[HSE06] Ti3AgS6 in R-3, No. 148, (11-20) slab, 11.7 Å film (remark: doubtful: it includes the strain energy of another functional's geometry): surface energy = 0.43 J/m2
[LDA] MnRh2Ga in Fm-3m, (110) surface, 10.6 Å film (remark: doubtful: it includes the strain energy of another functional's geometry): surface energy = 2.47 J/m2
[r2SCAN+SOC] Sc4STe5 in C2/m, No. 12, (100) slab, 8.4 Å film (remark: doubtful: it includes the strain energy of another functional's geometry): surface energy = 0.24 J/m2
[PBEsol] Co2Ni in I4_1/amd, No. 141, (101) slab, 10.3 Å film: surface energy = 3.02 J/m2
[HSE06] GeSiN2O in Cc, No. 9, (010) slab, 5.6 Å film: surface energy = 1.98 J/m2
[MACE-MPA-0 (machine-learned potential)] NbCoCuIn in F-43m, No. 216, (110) slab, 6.5 Å film: surface energy = 1.44 J/m2
[r2SCAN+D3(BJ)] BaTiV2O8 in P-3m1, No. 164, (10-10) slab, 4.8 Å film: surface energy = 1.98 J/m2
[vdW-DF3-opt2] Hf6In2N in P-3m1, (0001) surface, 20.4 Å film (remark: doubtful: it includes the strain energy of another functional's geometry): surface energy = 1.95 J/m2
[PBEsol] FrNa2AsS4 in I-42m, No. 121, (100) slab, 7.2 Å film: surface energy = 0.24 J/m2
[PBEsol] Au2Cu3 in R-3m, No. 166, (0001) slab, 3.6 Å film: surface energy = 1.50 J/m2 [experiment: Cu0.6Au0.4 (alloy): mean surface energy 0.93 J/m² (1123 K)]
[GAM] MgCd2ZnS4 in R3m, No. 160, (11-20) slab, 10.0 Å film (remark: doubtful: it includes the strain energy of another functional's geometry): surface energy = 0.40 J/m2
[HSE03] Ca3PdIn3Sn2 in P-62m, No. 189, (10-10) slab, 19.6 Å film (remark: doubtful: it includes the strain energy of another functional's geometry): surface energy = 0.77 J/m2
[WC] Ag2TeI4 in I4/m, No. 87, (100) slab, 8.0 Å film (remark: doubtful: it includes the strain energy of another functional's geometry): surface energy = 0.26 J/m2
[r2SCAN] Nb4Mn5Al in P4/mmm, (110) surface, 4.3 Å film (remark: doubtful: it includes the strain energy of another functional's geometry): surface energy = 1.90 J/m2
[vdW-DF2] Ca4Pt3Ag in R-3m, No. 166, (10-10) slab, 7.1 Å film (remark: doubtful: it includes the strain energy of another functional's geometry): surface energy = 0.72 J/m2
[PBEsol] Hf2N2O in C2/m, No. 12, (100) slab, 11.1 Å film: surface energy = 1.77 J/m2
[MACE-MPA-0 (machine-learned potential)] FeNi5 in Cmmm, No. 65, (010) slab, 5.2 Å film: surface energy = 2.14 J/m2
[r2SCAN] Zr2NbBi in P4/mmm, No. 123, (110) slab, 10.4 Å film: surface energy = 1.28 J/m2
[HSE12s] ZrTiSi in I4/mmm, (001) surface, 7.3 Å film (remark: doubtful: it includes the strain energy of another functional's geometry): surface energy = 1.85 J/m2
[HSE12] Ag5Cu in Amm2, No. 38, (010) slab, 7.0 Å film (remark: doubtful: it includes the strain energy of another functional's geometry): surface energy = 0.94 J/m2
[r2SCAN+rVV10] Pb7S2Se2Te3 in P-1, (100) surface, 8.9 Å film: surface energy = 0.51 J/m2
[HSE06] Sc2C in P-3m1, (11-20) surface, 11.5 Å film (remark: doubtful: it includes the strain energy of another functional's geometry): surface energy = 1.71 J/m2
[HSE06] BaSrCdAs2 in Cmc2_1, No. 36, (100) slab, 9.0 Å film: surface energy = 0.80 J/m2
[optB86b-vdW] Sr2GeO4 in Fddd, (010) surface, 13.0 Å film (remark: doubtful: it includes the strain energy of another functional's geometry): surface energy = 1.17 J/m2
[PBEsol] La2Mo2C3 in C2/m, No. 12, (010) slab, 3.4 Å film: surface energy = 1.70 J/m2
[r2SCAN] Co3Pt4Cu in P4/mmm, No. 123, (110) slab, 3.8 Å film: surface energy = 2.16 J/m2
[PBEsol] Ge9C in Cm, No. 8, (010) slab, 5.8 Å film: surface energy = 0.96 J/m2
[rev-vdW-DF2] Mg3PdCu in Cmcm, No. 63, (100) slab, 8.9 Å film (remark: doubtful: it includes the strain energy of another functional's geometry): surface energy = 1.07 J/m2
[SevenNet-l3i5 (machine-learned potential)] Zr3CoSi2 in Pnma, No. 62, (100) slab, 10.5 Å film: surface energy = 1.69 J/m2
[vdW-DF-cx] Zr4C3P in R-3m, No. 166, (11-20) slab, 5.1 Å film (remark: doubtful: it includes the strain energy of another functional's geometry): surface energy = 3.18 J/m2
[LDA] YSc2N in R-3m, No. 166, (11-20) slab, 6.5 Å film (remark: doubtful: it includes the strain energy of another functional's geometry): surface energy = 1.64 J/m2
[PBEsol] VNi2Ga in P4/mmm, (110) surface, 5.6 Å film: surface energy = 2.03 J/m2